Relaxed structures from a DFT study of BH3 adsorbed on Ir(211) precovered with 1.6 acac per nm²

They can include metastable forms and reference structures, such as a clean host or a free molecule. Learned potentials proposed many of the starting structures, and made any amorphous part.

A slab (C15H21Ir120O6), relaxed in rev-vdW-DF2 with the first 60 atoms held:
162
Lattice="13.643 0 0 -2.7286 13.3674 0 0 0 27.5" pbc="T T F"
Ir 6.822 0 6
Ir -0.273 1.337 6
Ir 6.276 2.674 6
Ir -0.819 4.01 6
Ir 5.73 5.347 6
Ir -1.364 6.684 6
Ir 5.184 8.02 6
Ir -1.91 9.357 6
Ir 4.639 10.694 6
Ir -2.456 12.031 6
Ir 2.183 0.446 6.788
Ir 8.732 1.782 6.788
Ir 1.637 3.119 6.788
Ir 8.186 4.456 6.788
Ir 1.091 5.792 6.788
Ir 7.64 7.129 6.788
Ir 0.546 8.466 6.788
Ir 7.094 9.803 6.788
Ir 0 11.139 6.788
Ir 6.549 12.476 6.788
Ir 11.187 0.891 7.575
Ir 4.093 2.228 7.575
Ir 10.642 3.565 7.575
Ir 3.547 4.901 7.575
Ir 10.096 6.238 7.575
Ir 3.002 7.575 7.575
Ir 9.55 8.912 7.575
Ir 2.456 10.248 7.575
Ir 9.004 11.585 7.575
Ir 1.91 12.922 7.575
Ir 0 0 8.363
Ir 6.549 1.337 8.363
Ir -0.546 2.674 8.363
Ir 6.003 4.01 8.363
Ir -1.091 5.347 8.363
Ir 5.457 6.684 8.363
Ir -1.637 8.02 8.363
Ir 4.912 9.357 8.363
Ir -2.183 10.694 8.363
Ir 4.366 12.031 8.363
Ir 9.004 0.446 9.151
Ir 1.91 1.782 9.151
Ir 8.459 3.119 9.151
Ir 1.364 4.456 9.151
Ir 7.913 5.792 9.151
Ir 0.819 7.129 9.151
Ir 7.367 8.466 9.151
Ir 0.273 9.803 9.151
Ir 6.822 11.139 9.151
Ir -0.273 12.476 9.151
Ir 4.366 0.891 9.938
Ir 10.914 2.228 9.938
Ir 3.82 3.565 9.938
Ir 10.369 4.901 9.938
Ir 3.274 6.238 9.938
Ir 9.823 7.575 9.938
Ir 2.729 8.912 9.938
Ir 9.277 10.248 9.938
Ir 2.183 11.585 9.938
Ir 8.732 12.922 9.938
Ir 13.341 1.335 10.717
Ir 6.249 2.665 10.713
Ir 12.796 4.002 10.718
Ir 5.706 5.345 10.715
Ir 12.257 6.682 10.71
Ir 5.149 8.012 10.716
Ir 11.712 9.357 10.719
Ir 4.608 10.691 10.72
Ir 11.156 12.028 10.719
Ir 4.064 13.361 10.721
Ir 2.154 0.439 11.447
Ir 1.609 3.112 11.448
Ir 8.697 1.779 11.461
Ir 8.159 4.452 11.454
Ir 1.067 5.792 11.454
Ir 7.603 7.12 11.462
Ir 0.524 8.476 11.482
Ir 7.054 9.795 11.463
Ir -0.034 11.129 11.491
Ir 6.523 12.469 11.457
Ir 11.191 0.892 12.263
Ir 4.092 2.223 12.28
Ir 10.643 3.604 12.302
Ir 3.552 4.901 12.263
Ir 10.096 6.242 12.273
Ir 3.016 7.567 12.323
Ir 9.551 8.906 12.264
Ir 2.454 10.251 12.288
Ir 9.021 11.554 12.3
Ir 1.918 12.937 12.329
Ir 13.627 0.008 13.14
Ir 6.566 1.335 13.121
Ir 6.017 4.01 13.096
Ir -1.085 5.36 13.117
Ir 5.463 6.683 13.148
Ir -1.625 8.017 13.09
Ir 4.906 9.361 13.118
Ir 11.45 10.702 13.13
Ir 4.387 12.03 13.125
Ir -0.543 2.682 13.154
Ir 8.983 0.444 13.782
Ir 1.864 1.778 13.765
Ir 8.449 3.122 13.787
Ir 1.31 4.455 13.756
Ir 7.891 5.778 13.774
Ir 0.833 7.114 13.78
Ir 7.318 8.468 13.768
Ir 0.254 9.797 13.835
Ir 6.828 11.13 13.787
Ir -0.328 12.521 13.768
Ir 10.824 2.184 14.504
Ir 3.785 3.567 14.529
Ir 9.784 7.577 14.531
Ir 8.627 12.93 14.508
Ir 4.272 0.908 14.555
Ir 10.294 4.886 14.566
Ir 3.204 6.194 14.582
Ir 2.689 8.898 14.558
Ir 9.196 10.236 14.599
Ir 2.106 11.592 14.576
O -0.269 9.842 15.949
C 10.885 7.749 16.32
H 11.636 8.549 16.307
C 4.811 3.741 16.368
H 5.55 4.552 16.402
O 4.842 1.33 16.547
C 3.413 4.223 16.535
O 10.953 5.339 16.508
O 3.253 5.576 16.51
C 9.504 8.252 16.54
O 2.8 9.383 16.491
O 9.37 9.614 16.515
C 2.738 10.734 16.51
H 4.854 11.078 16.558
C 1.434 11.422 16.596
C 0.162 10.721 16.742
C 11.415 6.484 16.811
C 5.324 2.471 16.855
H 7.424 2.562 16.991
H 1.381 3.708 16.973
H -0.134 6.693 16.958
H 3.876 12.495 17.046
H 7.48 7.786 17.063
C 3.954 11.401 17.102
H 1.481 12.363 17.156
H 2.549 2.408 17.336
C 2.388 3.493 17.361
H 8.637 6.457 17.373
C 8.497 7.546 17.406
C -0.988 6.519 17.646
C 6.565 2.482 17.689
H -1.047 12.154 17.722
H -1.622 10.476 17.921
C -0.727 11.109 17.885
H -0.83 5.558 18.15
H 6.67 1.543 18.246
H 4.059 11.09 18.157
H 6.605 3.349 18.363
H 2.442 3.851 18.404
H -0.997 7.35 18.365
H 8.601 7.898 18.448
H -0.182 11.082 18.841
